Computed values

## Al$_3$CuNi [#156]
EAM (force field) results
Voigt–Reuss–Hill shear modulus: 10.75 GPa
VRH Young's modulus: 30.98 GPa
c$_{11}$: 104.8 GPa
c$_{12}$: 98.51 GPa
c$_{13}$: 64.26 GPa
c$_{33}$: 125.5 GPa